DFT-LDA run on GeTeS4 (#10), on the lattice of SnTeS4 finished: N(E) within ~0.2 eV of EF = 0.109 states/eV per atom
HSE06 hybrid DFT run on B2 RhIn finished: N(E) within ~0.2 eV of EF = 0.342 states/eV per atom, average electron speed at the Fermi level = 7.757 10⁵ m/s
r2SCAN+SOC run on La4Al3In (#12) finished: N(E) within ~0.2 eV of EF = 0.469 states/eV per atom
r2SCAN meta-GGA run on BiTeSe3 (#11), at 6 GPa finished: N(E) within ~0.2 eV of EF = 0.113 states/eV per atom
PBEsol+SOC run on CaMnPH (#186) (remark: not the ground state) finished: N(E) within ~0.2 eV of EF = 0.487 states/eV per atom, maximum atom-resolved spin moment = 3.234 μB, max. abs. orbital moment on a single atom = 0.023 μB
r2SCAN+D3(BJ) run on GaAlNBi (#31), +2.4% biaxial strain in the (010) plane finished: N(E) within ~0.2 eV of EF = 0.298 states/eV per atom, half-trace of the in-plane stress tensor (compression negative) = 3.653 GPa
HSE06 hybrid DFT run on Pd2AgSn (#123) finished: N(E) within ~0.2 eV of EF = 0.406 states/eV per atom, average electron speed at the Fermi level = 7.371 10⁵ m/s
r2SCAN meta-GGA run on CuSiO3 (#148) finished: N(E) within ~0.2 eV of EF = 0.543 states/eV per atom, spin polarization around the Fermi energy = -100 %, maximum atom-resolved spin moment = 0.662 μB